Simulation summary

| Formula | System | Method | Remark | Shortest Si–O bond length [Å] | max. Si-O bond distance [Å] | d(Si–O_ads) [Å] |
|---|---|---|---|---|---|---|
| amorphous SiO<sub>2</sub> after drying, with 1.4 free OH/nm² and exposed, strained Si centers | surface Si atom (bonded to 3 O, and to O of the adsorbate; 1.3 Å below the adsorbate-free surface's top heavy atom) beside reacted AlMe2(OiPr) (inserted into a surface Si-O bond), surface coverage 0.69 nm⁻² | r²SCAN+rVV10 | one small patch, and a learned potential made the glass; the surface is metastable, as it has a lower form; other products may be lower | 1.62 | 1.65 | 1.67 |